Q: What does RPBE ΔSCF on r2SCAN+rVV10 geometries give for a surface Ru atom (bonded to 9 Ru, and to N and Zr of the adsorbate; 0.1 Å above the adsorbate-free surface's top heavy atom) beside intact adsorbed ZrCp(NMe2)3 on uncovered (0001) face of ruthenium (adsorbed at an areal density of 0.99/nm²) (remark: its lab check passed, but had no case like this; partly dissociated, with a bond stretched by over 18%)?
A: The E$_{B}$(Ru 3d5/2) (E$_{F}$ = 0, calibrated to one experimental line) is 279.80 eV and the Ru 3d5/2 CLS relative to the substrate component is -0.19 eV.